First-principles data

HSE06 on r²SCAN geometries gives a Ga atom (with a share of the trapped electrons; neighbours O at 1.89, 1.97 and 1.99 Å; nearest metal Zn at 2.37 Å; 2.51 Å from the defect) at interstitial H (charge -1; as a hydroxyl; nearest metals Ga at 2.4 Å, Ga at 2.4 Å, Ga at 2.4 Å, Ga at 2.5 Å and Ga at 2.8 Å) in amorphous indium gallium zinc oxide with an atomic ratio of In:Ga:Zn = 1:4:1 (remark: such values missed their lab check; a learned potential made the glass; it may ionize in a larger cell; metals trap two of the electrons, and in HSE06 such forms are almost never as stable as charge +1) a quadrupole coupling C_Q of ⁷¹Ga of -30.5 MHz and a field-gradient asymmetry η of 0.17.
PBE0-D3(BJ) on r²SCAN+rVV10 geometries predicts that the reaction Zn-O + H2O → Zn-OH + H-O of one molecule with one Zn-O bond in InGaZnO₄ glass (at a representative 1.98 Å Zn–O bond, attacked Zn coordinated by 4 O, leaving O by 3 Zn and 1 In at 86°, 109° and 114° to the bond) (remark: the same calculation in r2SCAN+rVV10 missed its lab check on reaction energies; a learned potential made the glass; other bonds change too; the search is unsure in glasses with a metal; the molecule falls apart with no barrier; includes a lasting rearrangement of the glass) has a reaction energy (from the free gas and the empty glass, negative if favourable) of 0.92 eV.
r²SCAN+rVV10 with PBEsol's Born charges and ε∞ gives a Ruddlesden-Popper Sr₃Ti₂O₇ supercell (2 f.u.) in which Sn replaces 2 of the Ti atoms (lowest arrangement found, stress-free, space group P21/m, the ideal Ruddlesden-Popper cell's axes a ≤ b, single domain at 0 K and fixed strain) (remark: this method missed its lab check) a mean static permittivity of 24.3, a static permittivity along a of 27.6, a static permittivity along b of 27.6 and a static permittivity along c of 17.8.
transition-state theory on r²SCAN+rVV10 (no better than guessing on published processes) predicts that the initial uptake of MoCl5 after the inhibitor (dimethylamino)trimethylsilane (100 Pa; a full layer wherever it stays) on uncovered TiN(100) compared with amorphous SiO₂ having an OH density of 4.1 nm⁻² (at 10 Pa precursor) (remark: this method missed its lab check on sticking probabilities; first steps on ideal surfaces, not a film's selectivity; one patch of a glass that a learned potential made; the slab has a lower form; this approach missed its lab check on selectivity) has a log10 of the uptake rate on TiN(100) over that on SiO2 (250 °C) of 16.2.
ωB97M(2)//PBE0-D3(BJ) predicts that the gas-phase reaction SeBr2 + H2O → SeBr(OH) + HBr (remark: not checked against measurements; the barrier from the reactants' complex may be much higher) has an activation enthalpy at 298 K (one step, from separated reactants) of 96.0 kJ/mol.
rev-vdW-DF2//r²SCAN+rVV10 gives the etch step (*N)2(*NH)SiF + HF(g) + NH3(g) → (*N)(*NH)SiF2 + *NH + NH3(g) (HF breaking the Si-N back bond (to *N), with NH3 as the proton's relay) on β-Si3N4(0001) with 6.0 OH and 6.0 NH per nm² (1.50 nm² cell) (remark: not checked against measurements; the surface is metastable, as it has a lower form) a co-adsorption energy of both molecules before reaction (negative if bound) of -1.33 eV, a reaction energy (from the separated reactants to the separated products) of 0.09 eV, a reaction energy (from the separated reactants to the separated products, at the best site found) of -0.14 eV and a reaction energy (from the separated reactants to the adsorbed products, before desorption) of -0.35 eV.
optB88-vdW//rev-vdW-DF2 gives H₂ adsorbed on (110)-oriented, Al/Ni-terminated NiAl after prior adsorption of 7.5 Cl atoms per nm² (0.94 nm² of surface per periodic cell) (remark: the same calculation in rev-vdW-DF2 missed its lab check on clean surfaces; it binds differently on the clean surface) a change in adsorption energy from the clean surface (positive if weaker) of -0.06 eV.
optB88-vdW//rev-vdW-DF2 gives the reaction CH3C(C)C(CC)CHCHCC* → CH3C(C)C(C)CHCHCC* + C* on Ru(0001) (remark: the same calculation in rev-vdW-DF2 missed its lab check) an activation barrier from the adsorbed reactant of 0.87 eV.
DFT-r2SCAN gives N on O's site in rutile GeO2 (space group P42/mnm) (charge -1) an on-site force constant of N (softest direction) of 7.0 eV/Å², an on-site force constant of N (intermediate direction) of 33.1 eV/Å² and an on-site force constant of N (stiffest direction) of 47.6 eV/Å².
ωB97M-V//ωB97X-D3(BJ) predicts that the gas-phase dissociative ionization e⁻ + tBu-dad → (CH3)3CNCHCHNC(CH2)(CH3)2 + H⁺ + 2 e⁻ (parent molecule: 1,4-di-tert-butyl-1,4-diazabutadiene) has a thermochemical threshold energy at 0 K of 17.79 eV.
DFT-r2SCAN gives Cu (copper) (space group Fm3̄m) ((111)[112̄] shear at a constant hydrostatic pressure of 8 GPa, other stress components relaxed, stress and strain relative to the hydrostatic state) a volume change (at 14% shear strain) of 0.2 % and a volume change (at 17.5% shear strain) of 0.3 %.
r²SCAN+rVV10 predicts that one CO molecule in normal-density amorphous SiO₂ generated by bond switching (most favorable site in one cell, center to nearest glass atom 2.78 Å before insertion, shortest contact after insertion 2.89 Å for C–O, no thermal motion) (remark: the glass is a bond-switching model) has a Bader charge of the molecule of -0.01 e, a bond length in the molecule of 1.136 Å, a largest displacement of an atom of the glass of 0.10 Å and a strain energy of the glass of 0.02 eV.
DFT-r2SCAN predicts that a Ga atom (bonded to 4 O; 2.53 Å from the defect) at interstitial H (charge -1; as H on metal; nearest metals Ga at 1.6 Å, Zn at 1.9 Å, Ga at 2.5 Å, Zn at 3.2 Å and Zn at 3.5 Å) in amorphous indium gallium zinc oxide with an atomic ratio of In:Ga:Zn = 1:3:6 (remark: such values missed their lab check; a learned potential made the glass; usually not the lowest form at this charge) has a quadrupole coupling C_Q of ⁷¹Ga of 12.6 MHz and a field-gradient asymmetry η of 0.85.
DFT-r2SCAN gives Au in an interstitial position in 4H-carborundum (global-minimum configuration found for each charge state) (remark: not checked against measurements) a relaxation volume (charge +1, Fermi level at the valence band top) of 18.2 Å³, a relaxation volume (charge +1, Fermi level at the conduction band bottom) of 18.6 Å³, a slope of the formation energy with tensile biaxial strain in the (001) plane (charge +1, Fermi level at the valence band top) of -497 meV/%, a slope of the formation energy with tensile strain under uniaxial stress along [100] (charge +1, Fermi level at the valence band top, minimum over orientations) of -203 meV/% and a slope of the formation energy with tensile strain under uniaxial stress along [100] (charge +1, Fermi level at the valence band top, maximum over orientations) of -197 meV/%.
optB88-vdW//rev-vdW-DF2 gives Mo((CH3)3CN)2(N(CH3)2)2 adsorbed on Si-terminated hexagonal MoSi2(10-11) (remark: the same calculation in rev-vdW-DF2 missed its lab check on binding energies; some starts fell apart, so it may be short-lived) a harmonic free energy of adsorption at 10 Pa (200 °C) of -0.35 eV, a harmonic free energy of adsorption at 10 Pa (300 °C) of 0.06 eV and a harmonic free energy of adsorption at 10 Pa (400 °C) of 0.46 eV.
HSE06 ΔSCF on r²SCAN geometries predicts that N on Si's site next to Te on Si's site in diamond cubic Si (space group Fd-3m) (charge +1, atom: Si with 1 N at 1.83 Å and 3 Si at 2.35 to 2.44 Å, 1.8 Å from the defect) (remark: such values missed their lab check; one k-point can split like atoms by about 0.3 eV; the frozen core may make Si's shifts 10 to 20% too large) has a core-level Si 2p binding-energy shift (relative to the perfect crystal) of 1.20 eV.
ωB97M-V//ωB97X-D3(BJ) gives the complex of TaClF₄ with Al(CH₃)₂F formed when TaF₅ and Al(CH₃)₂Cl exchange ligands in the gas phase (2S+1 = 1) (remark: not checked against measurements) an enthalpy at 298 K relative to the separated reactants of -141.4 kJ/mol.
TASK on r²SCAN geometries gives SiGe (F-43m) with 6.25% of the Ge atoms replaced by Tl (1.5×10²¹ cm⁻³) (chemically ordered alloy, periodic neutral impurities, r2SCAN lattice of the undoped host, spin-orbit coupling neglected) (remark: the same calculation in HSE06 missed its lab check; the mass is rough, as the band is strongly mixed) an optical effective mass of the holes of 0.324 m_e and a unscreened plasma energy of 2.50 eV.
r²SCAN on HSE06 geometries gives Fe in an interstitial position in monoclinic hafnium(IV) oxide (charge -1, spin 1/2, about C1 symmetry, nucleus: Hf with 7 O at 2.08 to 2.28 Å and 1 Fe at 2.74 Å, 2.74 Å from the atom with the most spin) (remark: hardly checked against measurements for such a metal; the orbital term is left out, and may be large; the isotropic part lacks core polarization) an isotropic ¹⁷⁷Hf hyperfine coupling a of -8.67 MHz and an axial ¹⁷⁷Hf hyperfine coupling b (A∥ = a + 2b) of -2.39 MHz.
r²SCAN+rVV10 predicts that a short-circuited TaN(111)/Zn₀.₆₇Mg₀.₃₃O(0001)/TaN(111) capacitor with a wurtzite film and N-terminated electrodes (8 cation layers thick, ordered alloy with minority cations in zigzag chains, rock-salt TaN strained to match the film, abrupt interfaces, single domain) (remark: not checked against measurements) has a lower principal strain of the electrode to fit the film (positive if tensile) of 4.4 % and a higher principal strain of the electrode to fit the film (positive if tensile) of 4.4 %.
r²SCAN-D4//ωB97X-D3(BJ) predicts that the gas-phase ion-pair formation e⁻ + ZrF4(CO) → ZrF4⁻ + CO⁺ + e⁻ (remark: not checked against measurements) has a thermochemical threshold energy at 0 K of 13.55 eV.
HSE06+rVV10 on r²SCAN+rVV10 geometries gives single Y atom on free-standing ML 1T-TiS₂ with a top-bottom S vacancy pair at the shortest possible separation (remark: the same calculation in r2SCAN+rVV10 missed its lab check; includes a lasting relaxation of the sheet; the empty opening is metastable) a binding energy (at its deepest site, against the free atom, positive if bound) of 6.06 eV, an energy relative to the free atom (at the transition state for passing through) of -5.02 eV, an energy relative to an adatom on the pristine sheet (at its deepest site) of 0.11 eV and an energy relative to an adatom on the pristine sheet (at the transition state for passing through) of 1.16 eV.
HSE06 on r²SCAN+rVV10 geometries predicts that antipolar orthorhombic (Pbca) ZrO2 with Er on 18.8% of the cation sites and compensating vacancies on 4.69% of the O sites (stress-free, one quasi-random Zr26Er6O61 cell) (remark: not checked against measurements; the antipolar phase is strongly distorted; a more distorted form of the stress-free antipolar phase is lower; 4f levels left out) has a calculated band gap (counting any defect levels) of 5.02 eV.
r²SCAN+rVV10//rev-vdW-DF2 gives CO₂* dissociation to CO* + O* on Si-terminated RhSi(011), a MnP-type structure indexed with b < a < c (remark: not checked against measurements) a reaction energy (each species adsorbed separately) of 0.52 eV.